Computed values

H/Si(001)-(2×1), H-covered everywhere but the reaction site, reaction Cl* + H* → HCl(g) (recombinative desorption; both atoms leave one Ge atom) with both atoms from the first of two neighbouring top atoms that aren't dimerised (GeH-Cl and GeH-H), surface cell area 2.36 nm² | r2SCAN+rVV10 | ZPE contribution to the activation energy -0.11 eV | ZPE(separated products) − ZPE(initial state) -0.06 eV
otherwise clean GaN(10-10), reaction In(CH3)3(g) + NH2* → NH(In(CH3)2)* + CH4(g) (exchange with a surface group; the two bonds swap partners) at a surface Ga atom, a neighbouring N bears H, 1.32 nm² cell | r2SCAN+rVV10 (remark: other bonds change too) | zero-point correction to the activation barrier, from the start of the path -0.19 eV | zero-point energy correction to the transition-state energy relative to the separated reactants -0.06 eV | ΔZPE of reaction (separated reactants → separated products) 0.03 eV
hydroxylated α-cristobalite SiO$_2$(101) (4.9 OH/nm², single silanols), etch step (*O)2GeF2 + H2O(g) → (*O)GeF2(OH) + *OH (H2O breaking the Ge-O back bond; once the site has reacted with 1 HF; Ge in place of the reacting Si atom), 1.63 nm² supercell | r2SCAN+rVV10 | zero-point contribution to the activation barrier measured from the adsorbed reactant -0.11 eV | ZPE correction to the transition-state energy relative to the separated reactants 0.02 eV | ZPE(adsorbed reactant state) − ZPE(separated reactants) 0.13 eV | zero-point energy difference, product minus isolated reactants 0.11 eV
H-terminated 4H-SiC(0001) with bilayer steps, reaction CH3(g) + H* → CH4(g) (abstraction by a radical) at a surface C atom at a step's edge, surface cell area 2.62 nm² | r2SCAN+rVV10 | ZPE contribution to the surface reaction barrier E$_a$, referenced to the adsorbed reactant -0.05 eV | zero-point energy correction to the transition-state energy relative to the separated reactants -0.01 eV | change in the pre-reaction adsorption energy on including ZPE 0.04 eV | ΔZPE of reaction (separated reactants → separated products) 0.10 eV